Simulation summary

Calculations on a surface O atom (bonded to 2 Al, and to W of the adsorbate; 0.1 Å below the adsorbate-free surface's top heavy atom) beside reacted WF6 (split into F5W (on Al and O) and F (on Al)) on bare a-Al2O3 (adsorbed at a surface density of 0.90 × 10¹⁴ per cm²) with HSE06 ΔSCF on r2SCAN+rVV10 geometries (remark: its lab check passed, but had no case like this; one small patch, and a learned potential made the glass; other products may be lower) yield an EB(O 1s) (adsorbate-free surface E_vac = 0, calibrated to one experimental line) of 538.06 eV and an O 1s binding energy shift relative to the substrate peak of 1.23 eV.

Calculations on an O atom (bonded to C and Hf, and to Hf of the surface; one of 2 alike) of intact adsorbed Hf(OiPr)4 on hydroxylated m-HfO2(-111) with terminal and bridging OH coverages of 2.3 and 2.3 nm⁻² (adsorbed at a surface density of 0.57 × 10¹⁴ per cm²) with HSE06 ΔSCF on r2SCAN+rVV10 geometries (remark: its lab check passed, but had no case like this) yield an EB(O 1s) (adsorbate-free surface E_vac = 0, calibrated to one experimental line) of 536.24 eV and an O 1s binding energy shift relative to the substrate peak of 1.05 eV.

With HSE06 ΔSCF on r2SCAN+rVV10 geometries, we obtain for a surface O atom (bonded to H and Si, and to W of the adsorbate; 0.1 Å above the adsorbate-free surface's top heavy atom) beside the adsorbed product of the step W(CO)6 → W(CO)5* + CO on (101)-oriented α-cristobalite SiO2 with a single-silanol surface concentration of 4.9 × 10¹⁴ cm⁻² (adsorbed at a surface density of 0.61 × 10¹⁴ per cm²) (remark: its lab check passed, but had no case like this; the product may have lower forms) an EB(O 1s) (adsorbate-free surface E_vac = 0, calibrated to one experimental line) of 539.27 eV and an O 1s binding energy shift relative to the substrate peak of 1.32 eV.